DFT results

At the transition-state theory on rev-vdW-DF2//r2SCAN+rVV10 level, tetrakis(dimethylamido)hafnium adsorbed on chlorinated monoclinic HfO2(-111), with 2.3 terminal Cl and 6.9 bridging Cl per nm² (1.31 nm² cell, gas at 10 Pa) (remark: not checked against measurements; includes the strain of a crowded layer) shows a log10 of the equilibrium fractional coverage of the molecular (non-dissociated) precursor state at 250 °C, ignoring its reactions of -10.1.
At the transition-state theory on optB88-vdW//r2SCAN+rVV10 level, Mo(CO)6 adsorbed on a full inhibitor layer of hexanethiol (bound by HexSH → C6H13S* + ½ H2; 5.6 per nm²), less one molecule per cell, on bare TiN(100) slab (1.78 nm² periodic slab, gas held at 10 Pa) (remark: not checked against measurements; with estimated vibrations) shows a log10 of the equilibrium fractional coverage of the molecular (non-dissociated) precursor state at 250 °C, ignoring its reactions of -6.5.
At the transition-state theory on HSE06-D3(BJ)//r2SCAN+rVV10 level, tetrakis(dimethylamido)hafnium adsorbed on a full inhibitor layer of benzoic acid (bound by PhCOOH + NH2* → C7H5O2* + NH3; 4.3 per nm²) on a-Si3N4 with 4.3 NH2/nm² and 4.3 NH/nm² (1.16 nm² periodic slab, gas held at 10 Pa) (remark: not checked against measurements; one patch of a glass that a learned potential made; the slab has a lower form; with estimated vibrations) shows a log10 of the equilibrium fractional coverage of the molecular (non-dissociated) precursor state at 250 °C, ignoring its reactions of -8.4.
According to transition-state theory on r2SCAN+rVV10, bis(cyclopentadienyl)dimethylhafnium adsorbed on a full inhibitor layer of (dimethylamino)trimethylsilane (bound by SiMe3(NMe2) → SiC5H14N* + ½ H2; 1.9 per nm²) on bare Ru(0001) (1.57 nm² cell, gas at 10 Pa) (remark: not checked against measurements; with estimated vibrations) has a log10 of the equilibrium fractional coverage of the molecular (non-dissociated) precursor state at 250 °C, ignoring its reactions of -8.8.
At the transition-state theory on r2SCAN+rVV10 level, H2 adsorbed on Si(100)-(2×1), with one H on each dimer atom, carrying the product of Si-H* + Ru(C6H6)(chd) → Si-Ru(C6H6)(chd·H)* (1.18 nm² cell, gas at 10 Pa) (remark: not checked against measurements) shows a log10 of the equilibrium fractional coverage of the molecular (non-dissociated) precursor state at 250 °C, ignoring its reactions of -7.3.
According to transition-state theory on rev-vdW-DF2//r2SCAN+rVV10, WOCl4 adsorbed on a full inhibitor layer of (dimethylamino)trimethylsilane (bound by SiMe3(NMe2) + H* → SiC3H9* + C2H7N; 2.7 per nm²), less one molecule per cell, on a-Al2O3 (7.2 OH/nm²) (1.11 nm² periodic slab, gas held at 10 Pa) (remark: not checked against measurements; one patch of a glass that a learned potential made; the adsorbed precursor has a lower state, perhaps behind a barrier; the slab has a lower form; with estimated vibrations) has a log10 of the equilibrium fractional coverage of the molecular (non-dissociated) precursor state at 400 °C, ignoring its reactions of -5.4.
According to transition-state theory on r2SCAN+rVV10, MoOCl4 adsorbed on α-cristobalite SiO2(101) with a surface OCH3 density of 4.9 nm⁻² (1.63 nm² periodic slab, gas held at 10 Pa) (remark: not checked against measurements) has a log10 of the equilibrium fractional coverage of the molecular (non-dissociated) precursor state at 250 °C, ignoring its reactions of -7.2.
At the transition-state theory on r2SCAN+rVV10 level, WCl5 adsorbed on a full inhibitor layer of aniline (bound by aniline → C6H6N* + ½ H2; 2.7 per nm²), less one molecule per cell, on clean W(110) (1.48 nm² periodic slab, gas held at 10 Pa) (remark: not checked against measurements; with estimated vibrations) shows a log10 of the equilibrium fractional coverage of the molecular (non-dissociated) precursor state at 400 °C, ignoring its reactions of 0.0.